Within r2SCAN meta-GGA, Sc3Zn4Sn2 (P-62m) is found to have an average volume per atom of 19.0 Å^3/atom.
tetragonal Cs$_{2}$ZnSnSe$_{4}$ (#121) was studied in HSE06 hybrid DFT, where its average volume per atom equals 33.2 Å^3/atom.
tetragonal Pt$_{8}$CuAg$_{3}$ (#115) was studied in MACE-MPA-0 (machine-learned potential), where its average volume per atom equals 17.1 Å^3/atom.
Within HSE06 hybrid DFT, CdHg2Zn2Se5 (Imm2) is found to have an average volume per atom of 26.7 Å^3/atom.
tetragonal Hf$_{5}$Fe$_{4}$Ga (#123) was studied in r2SCAN meta-GGA (remark: doubtful), where its average volume per atom equals 16.1 Å^3/atom.
Y3Pd3ZnCd2 (Amm2) was studied in PET-MAD-S 1.6 (machine-learned potential), where its average volume per atom equals 20.9 Å^3/atom.
Within DFT-LDA, Mg2SeI2 (P-3m1) is found to have an average volume per atom of 26.7 Å^3/atom.
hexagonal ZrCuAl (#187) was studied in r2SCAN+SOC, where its average volume per atom equals 16.8 Å^3/atom.
Within r2SCAN meta-GGA, orthorhombic LaAl$_{2}$Sn$_{2}$ (#69) is found to have an average volume per atom of 25.3 Å^3/atom.
triclinic ZnHg$_{2}$S$_{3}$ (#1) was studied in DFT-LDA, where its average volume per atom equals 19.9 Å^3/atom.
Within DFT (PBEsol), monoclinic CuI$_{2}$Br (#11) is found to have an average volume per atom of 31.2 Å^3/atom.
Within r2SCAN+rVV10, monoclinic K$_{2}$BF$_{6}$ (#8) is found to have an average volume per atom of 14.0 Å^3/atom.